Computed values

We ran RPBE//rev-vdW-DF2 on SiCl<sub>4</sub> on the Si-terminated IrSi(011) surface (axes b < a < c) with a precoverage of 5.1 F per nm² (surface cell area 1.57 nm²) (remark: the same calculation in rev-vdW-DF2 missed its lab check on clean surfaces) and found that its adsorption energy E<sub>ads</sub> (negative = bound) is 0.50 eV and its change in adsorption energy relative to the clean surface (positive = weaker binding) is 0.22 eV.
When SF<sub>4</sub> on clean monoclinic HfO<sub>2</sub>(-111) (not dissociated, surface concentration 0.76E14 cm-2) is calculated with r²SCAN+rVV10 (remark: not checked against measurements; at best metastable, as a reacted form is lower in r2SCAN+rVV10), the adsorption energy (negative if bound) is -0.99 eV.
When CH<sub>3</sub>OH adsorbate on Ru(0001) predosed with 1.3 cod per square nanometre (1.59 nm² cell, cod: 1,5-cyclooctadiene) is calculated with optB88-vdW//rev-vdW-DF2 (remark: the same calculation in rev-vdW-DF2 missed its lab check on clean surfaces), the adsorption energy E<sub>ads</sub> (negative = bound) is -0.66 eV.
We ran optB88-vdW//rev-vdW-DF2 on the Ni(PF<sub>3</sub>)<sub>4</sub> adsorbate on the NiAl(110) slab with mixed Al–Ni termination and a pre-existing adlayer of 1.8 PF<sub>3</sub> units per nm² (surface cell area 1.64 nm²) (remark: the same calculation in rev-vdW-DF2 missed its lab check on clean surfaces) and found that its adsorption energy E<sub>ads</sub> (negative = bound) is -0.82 eV and its change in adsorption energy relative to the clean surface (positive = weaker binding) is -0.19 eV.
When cyclo[CH(CH<sub>2</sub>CH<sub>3</sub>)CH<sub>2</sub>CH<sub>2</sub>CH<sub>2</sub>CH<sub>2</sub>]* on Rh(100) is calculated with RPBE//rev-vdW-DF2 (remark: the same calculation in rev-vdW-DF2 missed its lab check), the adsorption energy E<sub>ads</sub> (negative = bound) is 0.38 eV and the ΔE<sub>form</sub> (ref. CH<sub>4</sub>(g) and H<sub>2</sub>(g)) is 6.05 eV.
When SiCl<sub>4</sub> on CH<sub>2</sub>CHCH<sub>2</sub>-covered, Si-terminated NiSi<sub>2</sub>(111) (CH<sub>2</sub>CHCH<sub>2</sub> coverage 5.2 nm⁻²) (surface cell area 1.15 nm²) is calculated with RPBE//rev-vdW-DF2 (remark: the same calculation in rev-vdW-DF2 missed its lab check on clean surfaces; the surface itself rearranges; the layer has a lower arrangement that the search missed; the search may have missed a lower arrangement of the layer), the adsorption energy E<sub>ads</sub> (negative = bound) is 0.56 eV and the change in adsorption energy relative to the clean surface (positive = weaker binding) is 0.33 eV.
When RhF3 adsorbed on Al/Rh-terminated RhAl(110) precovered with 3.0 Cl per nm² (1.01 nm² cell) is calculated with RPBE//rev-vdW-DF2 (remark: the same calculation in rev-vdW-DF2 missed its lab check on clean surfaces), the adsorption energy E<sub>ads</sub> (negative = bound) is -4.39 eV.
We ran ωB97M-V//r²SCAN+rVV10 on TaCl<sub>5</sub> on Si(111) whose top Si atoms each carry one Cl (not dissociated, surface concentration 0.87E14 cm-2) (remark: not checked against measurements) and found that its adsorption energy (negative if bound) is -0.41 eV.
We ran RPBE//rev-vdW-DF2 on MoCl4 adsorbed on Mo(110) precovered with 14.3 Al per nm² (1.12 nm² cell) (remark: the same calculation in rev-vdW-DF2 missed its lab check on clean surfaces; it may split as it lands) and found that its adsorption energy E<sub>ads</sub> (negative = bound) is -1.97 eV.
We ran rev-vdW-DF2//r²SCAN+rVV10 on Hf(NEtMe)4 adsorbed on GaN(0001), with NH2 on three in four of the top Ga atoms and NH3 on the rest (not dissociated, surface concentration 0.95E14 cm-2) (remark: not checked against measurements; the slab has an unscreened polarization field) and found that its adsorption energy (negative if bound) is -0.79 eV.
We ran rev-vdW-DF2 on Al(N(CH3)2)2(dmap) adsorbed on Al/Cu-terminated η2-CuAl(001) (axes b < c < a) (dmap: 1-dimethylamino-2-propoxide) (remark: this method missed its lab check) and found that its adsorption energy E<sub>ads</sub> (negative = bound) is -3.33 eV and its reaction energy of formation from solid aluminum and the gases CH<sub>4</sub>, H<sub>2</sub>O, NH<sub>3</sub> and H<sub>2</sub> is 2.98 eV.
We ran r²SCAN+rVV10//rev-vdW-DF2 on Ru(CO)<sub>5</sub> adsorbed on the Al/Ru-terminated RuAl(110) surface (remark: the same calculation in rev-vdW-DF2 missed its lab check; a pose with a barely broken bond is lower; some starts fell apart, so it may be short-lived; the slab's lower magnetic state isn't used) and found that its adsorption energy E<sub>ads</sub> (negative = bound) is -4.86 eV and its formation energy w.r.t. Ru(s) + CH<sub>4</sub>(g) + H<sub>2</sub>O(g) + H<sub>2</sub>(g) is 6.86 eV.
When C<sub>2</sub>H<sub>2</sub> on Al-terminated theta-phase CuAl<sub>2</sub>(001) with a preadsorbed nitrogen density of 5.5 × 10¹⁴ atoms/cm² (surface cell area 1.46 nm²) is calculated with RPBE//rev-vdW-DF2 (remark: the same calculation in rev-vdW-DF2 missed its lab check on clean surfaces; the surface itself rearranges; the layer rearranges into a higher form than its reference, and a lower one may exist; an adsorbed state may be short-lived), the adsorption energy E<sub>ads</sub> (negative = bound) is -1.39 eV and the change in adsorption energy relative to the clean surface (positive = weaker binding) is 0.35 eV.
When RuCp2 adsorbed on fluorinated bixbyite In2O3(111), with 10.1 F per nm² (not dissociated, surface concentration 0.56E14 cm-2) is calculated with RPBE-D3//r²SCAN+rVV10 (remark: not checked against measurements; the gap nearly closes, so it's sensitive to the cell and method; one of several forms of this termination), the adsorption energy (negative if bound) is -0.64 eV.
We ran r²SCAN+rVV10//rev-vdW-DF2 on cyclo[C(CO)CHCHCHCH]* on Ir(100) (remark: the same calculation in rev-vdW-DF2 missed its lab check) and found that its adsorption energy E<sub>ads</sub> (negative = bound) is -4.58 eV and its formation energy (gas-phase references: H<sub>2</sub>O, CH<sub>4</sub>, H<sub>2</sub>) is 5.76 eV.
When atomic F adsorbed on Si-terminated C54-TiSi2(111) precovered with 15.4 F per nm² (surface cell area 1.36 nm²) is calculated with optB88-vdW//rev-vdW-DF2 (remark: the same calculation in rev-vdW-DF2 missed its lab check on clean surfaces; the surface itself rearranges; the layer rearranges into a lower form than its reference; an adsorbed state may be short-lived; the layer has a lower arrangement that the search missed; may include a further rebuilding of the surface), the adsorption energy E<sub>ads</sub> (negative = bound) is -5.20 eV.
We ran optB88-vdW//rev-vdW-DF2 on SiHCl<sub>3</sub> on iPr-dad-precovered Ni/Si-terminated NiSi(111) (0.6 iPr-dad/nm²) (1.54 nm² cell, iPr-dad: 1,4-diisopropyl-1,4-diazabutadiene) (remark: the same calculation in rev-vdW-DF2 missed its lab check on clean surfaces) and found that its adsorption energy E<sub>ads</sub> (negative = bound) is -0.65 eV.
We ran optB88-vdW//rev-vdW-DF2 on SiCl<sub>4</sub> on silicon-terminated tetragonal WSi<sub>2</sub>(112) with a pre-existing CO coverage of 9.6 per nm² (surface cell area 1.24 nm²) (remark: the same calculation in rev-vdW-DF2 missed its lab check on clean surfaces; the surface itself rearranges; the layer rearranges into a lower form than its reference; the layer has a lower arrangement that the search missed; the search may have missed a lower arrangement of the layer; may include a further rebuilding of the surface; the layer is metastable) and found that its adsorption energy E<sub>ads</sub> (negative = bound) is -0.59 eV and its change in adsorption energy relative to the clean surface (positive = weaker binding) is -0.07 eV.
When AlF<sub>2</sub>I(ads) on Ni<sub>2</sub>Al<sub>3</sub>(10-11) with Al termination is calculated with optB88-vdW//rev-vdW-DF2 (remark: the same calculation in rev-vdW-DF2 missed its lab check), the adsorption energy E<sub>ads</sub> (negative = bound) is -2.79 eV and the formation energy w.r.t. Al(s) + HF(g) + HI(g) + H<sub>2</sub>(g) is -6.48 eV.
When SiH<sub>2</sub>I<sub>2</sub>* on CoSi<sub>2</sub>(111) (Si-terminated) with 9.0 Cl per nm² pre-adsorbed (surface cell area 1.12 nm²) is calculated with RPBE//rev-vdW-DF2 (remark: the same calculation in rev-vdW-DF2 missed its lab check on clean surfaces; the surface itself rearranges; may include a further rebuilding of the surface), the adsorption energy E<sub>ads</sub> (negative = bound) is 0.19 eV and the change in adsorption energy relative to the clean surface (positive = weaker binding) is -0.05 eV.
When Hf(NMe2)4 adsorbed on fluorinated anatase TiO2(001), with 4.7 terminal F per nm² (not dissociated, surface concentration 0.78E14 cm-2) is calculated with rev-vdW-DF2//r²SCAN+rVV10 (remark: not checked against measurements; the real surface's reconstruction is left out; at best metastable, as a reacted form is lower in r2SCAN+rVV10), the adsorption energy (negative if bound) is -2.37 eV.
When AlMe2(OiPr) adsorbed on Ge(100)-(2×1), with one OH and one H on each dimer, and every OH on the same side of the row (coverage 0.78 per nm², intact) is calculated with rev-vdW-DF2//r²SCAN+rVV10 (remark: not checked against measurements; counts from the monomer, though the vapour can be largely dimers), the adsorption energy (negative if bound) is -1.73 eV.
When SiHCl<sub>3</sub> on the Ni-terminated (100) surface of δ-Ni<sub>2</sub>Si (axes b < a < c) bearing 5.7 Cl atoms per nm² (surface cell area 1.05 nm²) is calculated with rev-vdW-DF2 (remark: this method missed its lab check on clean surfaces), the adsorption energy E<sub>ads</sub> (negative = bound) is -0.92 eV.
We ran r²SCAN+rVV10//rev-vdW-DF2 on TiBr4 adsorbed on Al-terminated γ-TiAl(110) precovered with 17.5 Al per nm² (1.37 nm² cell) (remark: the same calculation in rev-vdW-DF2 missed its lab check on clean surfaces; the energy of spin polarization is rev-vdW-DF2's; the slab's lower magnetic state isn't used) and found that its adsorption energy E<sub>ads</sub> (negative = bound) is -1.93 eV and its change in adsorption energy relative to the clean surface (positive = weaker binding) is 0.62 eV.
When atomic N adsorbed on fluorinated hexagonal La2O3(0001), with 15.0 F per nm² (coverage of 0.83 × 10¹⁴ cm⁻²) is calculated with RPBE-D3//r²SCAN+rVV10 (remark: not checked against measurements; one of several forms of this termination; the surface is metastable, as it has a lower form; a bond of the surface opens), the adsorption energy (negative if bound) is -1.94 eV and the ΔE<sub>ads</sub> relative to ½ N<sub>2</sub>(g) is 3.12 eV.
When HNMe2 adsorbed on TiN(111), with a full layer of F in the places of the next N (not dissociated, surface concentration 1.08E14 cm-2) is calculated with vdW-DF2 (remark: not checked against measurements; an idealized termination), the adsorption energy (negative if bound) is -0.33 eV.
When Ta(NMe2)5 adsorbed on hydroxylated wurtzite ZnO(0001), with 5.6 bridging OH per nm² (not dissociated, surface concentration 0.92E14 cm-2) is calculated with RPBE-D3//r²SCAN+rVV10 (remark: not checked against measurements; the slab has an unscreened polarization field; a bond of the surface opens), the adsorption energy (negative if bound) is -2.26 eV.
When SiH3N(CH3)2 adsorbed on Si-terminated TaSi2(10-12) precovered with 7.9 Br per nm² (1.53 nm² cell) is calculated with optB88-vdW//rev-vdW-DF2 (remark: the same calculation in rev-vdW-DF2 missed its lab check on clean surfaces; the surface itself rearranges; an adsorbed state may be short-lived; it may split as it lands; the layer has a lower arrangement that the search missed; may include a further rebuilding of the surface), the adsorption energy E<sub>ads</sub> (negative = bound) is -0.54 eV.
When the SiH<sub>4</sub> adsorbate on the CoSi(100) slab with mixed Co–Si termination and a pre-existing adlayer of 3.4 CO units per nm² (surface cell area 1.17 nm²) is calculated with RPBE//rev-vdW-DF2 (remark: the same calculation in rev-vdW-DF2 missed its lab check on clean surfaces; it may split as it lands), the adsorption energy E<sub>ads</sub> (negative = bound) is -0.61 eV.
When an acetic acid molecule adsorbed on the bare (110) surface of GaSb (not dissociated, surface concentration 0.63E14 cm-2) is calculated with rev-vdW-DF2//r²SCAN+rVV10 (remark: the same calculation in r2SCAN+rVV10 missed its lab check), the adsorption energy (negative if bound) is -0.76 eV.
When GaEt3 adsorbed on α-cristobalite SiO2(101) with 4.9 F per nm² (not dissociated, surface concentration 0.61E14 cm-2) is calculated with HSE06-D3//r²SCAN+rVV10 (remark: not checked against measurements), the adsorption energy (negative if bound) is -0.62 eV.
We ran RPBE//rev-vdW-DF2 on ZrBr<sub>3</sub> on the Al-terminated (110) surface of D0₂₃ ZrAl<sub>3</sub> (remark: the same calculation in rev-vdW-DF2 missed its lab check) and found that its adsorption energy E<sub>ads</sub> (negative = bound) is -1.92 eV and its formation energy relative to Zr(s), HBr(g) and H<sub>2</sub>(g) is -4.88 eV.